| Crystal | Symmetry | Case | Method | Result |
|---|---|---|---|---|
| MoVC$_2$ | P$\bar{3}$m1 | - | PBE+SOC | DOS within ~0.2 eV of E$_F$ 0.731 states/eV per atom; Fermi velocity averaged over the Fermi surface 3.090 10⁵ m/s |
| Cu$_2$Al$_3$ | P$\bar{3}$m1 | - | GGA-PBE | DOS within ~0.2 eV of E$_F$ 0.257 states/eV per atom |
| TiTaRu$_2$ | P4/mmm | - | WC | DOS within ~0.2 eV of E$_F$ 0.775 states/eV per atom; Fermi velocity averaged over the Fermi surface 3.459 10⁵ m/s |
| YGa2 | P6/mmm | +3.6% biaxial strain in the (0001) plane | GGA-PBEsol | DOS within ~0.2 eV of E$_F$ 0.441 states/eV per atom; Fermi velocity averaged over the Fermi surface 6.311 10⁵ m/s; direction-averaged Drude plasma frequency 4.905 eV; in-plane Drude plasma frequency 4.689 eV; intraband plasma frequency ω$_p$ (E ∥ c) 5.313 eV; direction-averaged ρλ 13.65 10⁻¹⁶ Ω m² |